Simulation summary

With r2SCAN on HSE06 geometries, we obtain for a defect pair of a Mn dopant on a Ga site and a B dopant on a Ga site in wurtzite GaN (charge 0, spin 2, about C1 symmetry, nucleus: N with 3 Ga at 1.92 to 1.94 Å and 1 Mn at 2.00 Å, 2.0 Å from the atom with the most spin) a quadrupole coupling eQVzz/h of ¹⁴N of -0.92 MHz and a net spin on the atom (in its Voronoi cell) of 0.059 electrons.
With PBEsol on HSE06 geometries, we obtain for a defect pair of a Mg dopant on a B site and a Mg dopant on a B site in zincblende BN (charge 0, spin 1, about C2v symmetry, nucleus: N with 2 B at 1.46 to 1.47 Å and 2 Mg at 1.86 Å, with the most spin) (remark: probably depends on the cell's size; a mean over unlike nuclei or directions; the sign means little, as η is near 1) a quadrupole coupling eQVzz/h of ¹⁴N of -2.29 MHz.
Calculations on a defect pair of a Ca dopant on an Al site and a Be dopant on an Al site in wurtzite AlN (charge -1, spin 1/2, about C1 symmetry, nucleus: N with 1 Be at 1.79 Å, 2 Al at 1.90 to 1.92 Å and 1 Ca at 2.21 Å, with the most spin) with r2SCAN on HSE06 geometries yield a quadrupole coupling eQVzz/h of ¹⁴N of 4.71 MHz and a net spin on the atom (in its Voronoi cell) of 0.716 electrons.